Ga5PAs4 in Cm, No. 8, point defect Si_As (site 1 of 4), 1 in 20 | PBE+D3 (remark: doubtful: it includes the strain energy of another functional's geometry) | substitution energy 1.26 eV
Al2PAs in P-4m2, No. 115, point defect Se_As, 1 in 8 | PBE+D3(BJ) (remark: doubtful: it includes the strain energy of another functional's geometry) | substitution energy 0.23 eV
Sn5Ge2Si5 in Pmm2, No. 25, point defect Ga_Si (site 4 of 5), 1 in 10 | PBEsol | substitution energy -0.14 eV
zinc metastannate in R3c, No. 161, point defect Ta_Sn, 1 in 8 | vdW-DF-cx (remark: doubtful: it includes the strain energy of another functional's geometry) | substitution energy -3.92 eV
Zr2Sn2S3Se5 in P1, P substituting for Se (site 4 of 5), 1 in 10 | PET-MAD-S 1.6+D3(BJ) (machine-learned potential) | substitution energy 2.03 eV
GeSiO4 in Cmmm, In substituting for Ge, under +1.6% of biaxial strain in the (001) plane ({001} on the underlying tetragonal axes), 1 in 4 | PET-MAD-S 1.6 (machine-learned potential) | substitution energy 3.00 eV
MgCdSSe in P3m1, No. 156, point defect Sb_Mg, 1 in 9 | PBEsol (remark: doubtful) | substitution energy 4.03 eV
hafnium titanate in Cm, No. 8, point defect Pd_Ti (6-fold site), 1 in 8 | PBE | substitution energy 9.07 eV
HfSn4S7Se3 in P1, No. 1, point defect Te_Se (site 1 of 3), 1 in 6 | PBE+D3(BJ) | substitution energy 0.56 eV
LiCuO in I4/mmm, No. 139, point defect Cd_Li, 1 in 12 | PBEsol (remark: doubtful: it includes the strain energy of another functional's geometry) | substitution energy 2.99 eV
LaPd2In in P63/mmc, No. 194, point defect Lu_La, 1 in 8 | r2SCAN | substitution energy 0.15 eV
In2GaPAs2 in P3m1, No. 156, point defect Pb_In (next to 3 As and 1 P), 1 in 8 | LDA (remark: doubtful: it includes the strain energy of another functional's geometry) | substitution energy 1.25 eV
Ni2Al5 in P63/mmc, No. 194, point defect Co_Ni (9-fold site), 1 in 8 | optB88-vdW (remark: doubtful: it includes the strain energy of another functional's geometry) | substitution energy -0.16 eV
Sr2In2GaPb in P3m1, Au substituting for Ga, 1 in 4 | PBE | substitution energy -1.00 eV
perovskite barium stannate, point defect Tl_Ba, 1 in 8 | PBE (remark: doubtful: it includes the strain energy of another functional's geometry) | substitution energy 6.24 eV
CuSn3O4 in P4mm, Ga substituting for Sn (site 3 of 3), 1 in 12 | rev-vdW-DF2 | substitution energy 0.07 eV
GaAlO3 in R32, No. 155, point defect Sn_Ga, 1 in 8 | PBEsol+D3(BJ) (remark: doubtful: it includes the strain energy of another functional's geometry) | substitution energy 3.40 eV
Ni5Te8 in P-3m1, No. 164, point defect Zn_Ni (site 3 of 3), 1 in 10 | PBE (remark: doubtful) | substitution energy 0.66 eV
SrMgCuSb2 in P3m1, No. 156, point defect Ge_Sb (next to 1 Cu and 3 Mg), 1 in 12 | PET-OMat-S (machine-learned potential) | substitution energy 0.94 eV
SnZnSe2 in R3m, No. 160, point defect Bi_Se (next to 3 Sn), 1 in 14 | PBEsol+D3(BJ) (remark: doubtful: it includes the strain energy of another functional's geometry) | substitution energy 0.88 eV
Si2CGe in P63mc, No. 186, point defect P_C, 1 in 8 | PBEsol (remark: doubtful) | substitution energy -0.64 eV
TaMoCN in P3m1, No. 156, point defect W_Ta (next to 6 C), 1 in 8 | r2SCAN | substitution energy 0.51 eV
chalcopyrite silver thiogallate in I-42d, No. 122, point defect Mg_Ag, 1 in 8 | MACE-MPA-0 (machine-learned potential) | substitution energy -1.96 eV
YScSi2O7 in C2, No. 5, point defect Ga_Si, 1 in 6 | PET-OMat-S (machine-learned potential) | substitution energy 4.82 eV
Cd4ZnS3Se2 in Cm, No. 8, point defect P_S (site 1 of 3), 1 in 9 | r2SCAN | substitution energy 2.54 eV
WMo3N4 in P-3m1, No. 164, point defect C_N (next to 3 Mo and 3 W), 1 in 16 | LAK (remark: doubtful: it includes the strain energy of another functional's geometry) | substitution energy 0.15 eV
WMoSe4 in C2/m, No. 12, vanadium substituting for Mo, 1 in 4 | PBE+D3(BJ) | substitution energy 0.13 eV
Pt3TeS3Se2 in Cm, In substituting for Pt (next to 3 S, 1 Se and 2 Te), 1 in 9 | SevenNet-0 (machine-learned potential) (remark: doubtful: it includes the strain energy of another functional's geometry) | substitution energy -0.23 eV
fcc copper, point defect Mn_Cu, 1 in 27 | PET-OMat-S (machine-learned potential) | substitution energy 0.38 eV
Be3ZnO3Se in Pm, No. 6, point defect In_Zn, 1 in 4 | PBE (remark: doubtful: it includes the strain energy of another functional's geometry) | substitution energy 1.52 eV
Ge9Si in R3m, Sb substituting for Ge (site 4 of 9), 1 in 36 | PBE+D3 (remark: doubtful: it includes the strain energy of another functional's geometry) | substitution energy 0.59 eV
AgTlSe in Pnma, No. 62, point defect Cl_Se, 1 in 8 | MACE-MPA-0 (machine-learned potential) (remark: doubtful: it relaxed to a cell whose proportions differ from the given one's by over 8%) | substitution energy -0.52 eV